Simulation summary

Q: What does r²SCAN give for PtPdRuTa (space group No. 47)?
A: The Bader partial charge averaged over Ta sites is 1.62 e, the Bader partial charge averaged over Ru sites is -0.30 e, the Bader partial charge averaged over Pd sites is -0.42 e and the Bader partial charge averaged over Pt sites is -0.90 e.

Q: What does r2SCAN+rVV10 give for orthorhombic SrTeS3 (space group Pnma)?
A: The Bader partial charge averaged over Sr sites is 1.60 e, the Bader partial charge averaged over Te sites is 1.17 e and the Bader partial charge averaged over S sites is -0.93 e.

Task: estimate the r2SCAN+rVV10 result for CeBa$_3$S$_7$ (space group No. 44).
Answer: energy above the convex hull 6 meV atom⁻¹, cohesive energy 4.93 eV/atom and density ρ 4.25 g/cc

Q: What does r2SCAN+U give for SnCrYO$_6$ (space group No. 9)?
A: The elastic shear modulus is 64.1 GPa, the modulus of elasticity is 168 GPa, the Poisson ratio (ν) is 0.31, the density ρ is 5.34 g/cc, the bulk modulus (K) is 143 GPa and the universal elastic anisotropy index is 0.74.

Q: What does r²SCAN give for Pd$_8$SbAs$_2$ (space group No. 12)?
A: The density of states at the Fermi energy including spin-orbit interaction is 0.33 per eV per atom.

Task: estimate the r²SCAN result for Bi$_6$Sr$_4$O$_{19}$ (space group No. 197).
Answer: Bi quadrupolar coupling constant C$_Q$ (absolute value) 66.3 MHz and frequency of the uppermost Bi NQR line 10.5 MHz

Task: estimate the r2SCAN+rVV10 result for SnNp$_3$K$_3$S$_8$ (space group No. 166).
Answer: plasma frequency 1.76 eV, Fermi velocity v$_F$ (rms) 3.10 ×10⁵ m/s, λ × ρ$_0$ 54.9 ×10⁻¹⁶ Ω m², minimum plasma frequency 0.25 eV, ħω_p (max) 2.15 eV and ρλ product along the best axis 36.9 ×10⁻¹⁶ Ω m²

Q: What does r²SCAN give for Hf$_3$P$_2$ (space group No. 62)?
A: The 5d orbital population per Hf atom (occupied states) is 3.2, the barycentre of the filled part of the Hf 5d band referenced to the Fermi energy is -2.87 eV, the 3p orbital population per P atom (occupied states) is 3.7 and the barycentre of the filled part of the P 3p band referenced to the Fermi energy is -4.45 eV.

Task: estimate the r²SCAN result for Pt$_3$Nb (space group No. 59).
Answer: interband ε$_2$ at 3 eV 33 and interband ε$_2$ at 5 eV 10

Q: What does r²SCAN give for ZrPd6Pt2 (space group P42/mnm)?
A: The zz component of the Zr electric-field-gradient tensor in its principal axis system is 3.15 ×10²¹ V/m², the EFG asymmetry (Zr) is 0.18, the Zr quadrupolar coupling constant C$_Q$ (absolute value) is 13.4 MHz and the frequency of the uppermost Zr NQR line is 4.00 MHz.

Task: estimate the r²SCAN result for CaVO(AsO4) (space group P21).
Answer: dE_g/dP -8.8 meV/GPa, theoretical dE_g/d ln V 0.69 eV, theoretical dE_g^dir/d ln V 0.77 eV, slope of ln(magnetic moment) vs. ln(volume) 0.07 and bulk modulus (K) 78.2 GPa

Task: estimate the r²SCAN result for HfTaP$_3$O$_{12}$ (space group No. 161).
Answer: electron density-of-states effective mass 6.9 m0, effective density of states at the conduction band edge at room temperature 4.6e+20 cm^-3, energy offset of the second conduction band from the first 0.00 eV, m$_h$ 6.5 m0, hole DOS effective mass 15 m0 and VB effective density of states at room temperature 1.4e+21 cm^-3

Q: What does r²SCAN give for AlFe$_3$C (space group No. 166)?
A: The 3d orbital population per Fe atom (occupied states) is 6.7, the barycentre of the filled part of the Fe 3d band referenced to the Fermi energy is -2.81 eV, the 3p orbital population per Al atom (occupied states) is 2.5, the barycentre of the filled part of the Al 3p band referenced to the Fermi energy is -3.73 eV, the 2p orbital population per C atom (occupied states) is 3.5 and the barycentre of the filled part of the C 2p band referenced to the Fermi energy is -5.60 eV.

Task: estimate the r²SCAN result for HgPd$_6$Th (space group No. 123).
Answer: theoretical band gap 0.00 eV

Q: What does r²SCAN give for Pt$_4$La$_2$GeAs$_3$ (space group No. 115)?
A: The density of states at the Fermi energy including spin-orbit interaction is 0.38 per eV per atom.

Task: estimate the HSE06 result for Na8ZrP4 (space group Fd-3m).
Answer: theoretical band gap 2.12 eV